* gaseous CH3C(NH)NH2, 10 Pa in 100 Pa of N2: unimolecular rate theory on ωB97M(2)//PBE0-D3(BJ) (remark: the same calculation in ωB97M-V missed its lab check on main-group rates; faster routes may be missing) log10 of the total one-step unimolecular decomposition rate in s⁻¹ (100 °C) -24.3, log10 of the total one-step unimolecular decomposition rate in s⁻¹ (200 °C) -16.4, log10 of the total one-step unimolecular decomposition rate in s⁻¹ (300 °C) -11.2, log10 of the total one-step unimolecular decomposition rate in s⁻¹ (400 °C) -7.6, temperature at which the total one-step unimolecular decomposition rate reaches 0.01 s⁻¹ 645 °C
* β-silicon nitride, B_Si–O_N complex, charge -1, spin 1/2, on the N site with 3 Si at a mean 1.74 Å, about C1 symmetry, nucleus: Si with 4 N at 1.70 to 1.76 Å, 3.1 Å from the atom with the most spin: HSE (remark: this charge is never the stable one; the isotropic part lacks core polarization) isotropic ²⁹Si hyperfine coupling a -133 MHz, axial ²⁹Si hyperfine coupling b (A∥ = a + 2b) -5.65 MHz
* SiH(CH3)3 + SiHCl → CH3Si(CH3)2SiH2Cl (insertion, gas phase): transition-state theory with Eckart tunneling on PW6B95-D3(BJ)//ωB97X-D3(BJ) (remark: the same calculation in ωB97M-V missed its lab check on rates; overstated, as the saddle lies below the reactants; may be far slower at low pressure) log10 of the rate constant in cm³ molecule⁻¹ s⁻¹ (100 °C, high-pressure limit) -11.4, log10 of the rate constant in cm³ molecule⁻¹ s⁻¹ (200 °C, high-pressure limit) -12.0, log10 of the rate constant in cm³ molecule⁻¹ s⁻¹ (300 °C, high-pressure limit) -12.4, log10 of the rate constant in cm³ molecule⁻¹ s⁻¹ (400 °C, high-pressure limit) -12.6
* cubic carbon in Fd-3m, no. 227, N_C at the 30° Shockley partial, Burgers vector 1/6⟨112⟩, line along ⟨110⟩, glide plane (111), core structure: glide set, with its core atoms paired along the line, one defect per 10.1 Å of line: r²SCAN (remark: this method missed its lab check in Si) binding energy to the dislocation (positive if they attract, Fermi level 0.07 eV above the valence band) 0.75 eV, binding energy to the dislocation (positive if they attract, Fermi level 4.16 eV above the valence band) 4.07 eV
* silicon-I, S_Si defect: DD-RSH-CAM zero phonon line (electron capture at charge +2) 0.69 eV
* Mo(CO)3 adsorbed on the Si-terminated (112) surface of tetragonal MoSi2: rev-vdW-DF2 net Bader charge on the adsorbate -0.05 e, work function change on adsorption (one adsorbate per 1.24 nm²) 0.36 eV, highest harmonic wavenumber of the adsorbate 1981 cm-1
* low-cristobalite SiO2(101) with 4.9 F per nm², top Si atom (originally bonded to 3 O and 1 F), 1.63 nm² cell: r2SCAN+rVV10 Bader charge of the Si atom 3.37 e, length of the Si atom's shortest bond to the surface 1.61 Å
* cubic dysprosium oxide in Ia-3, no. 206, Mo_i defect: HSE (remark: a lower state may be missing; less sure for a partly filled d or f shell; a charge may not be stable; the host's gap may be too narrow; this method missed its lab check) transition level above valence band (+5/+4) 1.11 eV, transition level below conduction band (+5/+4) 4.36 eV, transition level above valence band (+4/+3) 1.33 eV, transition level below conduction band (+4/+3) 4.14 eV
* the aqueous cleavage of the Si-H bond of Si(GeH3)(OH)2-H (a cluster model of SiGe) by water, 3 further explicit waters, in pure water, an alternative to the lowest path found, associative path: r2SCAN-D4/SMD//B3LYP-D4 (remark: this method missed its lab check) Gibbs energy barrier at 25 °C (largest rise from the reactants or any minimum reached first) 79.5 kJ/mol
* monoclinic zirconia in P2_1/c, no. 14, O_i defect, charge +1, spin 1/2, about C1 symmetry, nucleus: Zr with 7 O at 2.07 to 2.27 Å, 3.25 Å from the atom with the most spin: PBEsol on HSE06 geometries (remark: this charge is never the stable one) quadrupole coupling eQVzz/h of ⁹¹Zr -14.5 MHz, net spin on the atom (in its Voronoi cell) 0.001 electrons
* hybrid organosilica glass (SiCOH) with CH2 substituted for one in four bridging oxygens (simulation cell Si32C16O48H32), reaction Si-O + HF → Si-F + H-O of one molecule with one Si-O bond, at one 1.62 Å bond picked for a low product, with the attacked Si bonded to 4 O, and the leaving O to 2 Si at an angle of 162° to the bond, before the molecule comes: r2SCAN+rVV10 (remark: the glass is a bond-switching model) Bader charge of the attacked Si 3.28 e, Bader charge of the leaving O -1.64 e
* ScRu3C in Pm-3m, (001) top surface, current along [100], single crystal with fully diffuse surfaces: r2SCAN + a Boltzmann size-effect model (remark: not checked against measurements; its bulk resistivity comes from a calculation that missed its lab check) thin-film resistivity at 295 K (5 nm thick) 31.0 μΩ cm, thin-film resistivity at 295 K (10 nm thick) 22.0 μΩ cm, thin-film resistivity at 295 K (20 nm thick) 17.2 μΩ cm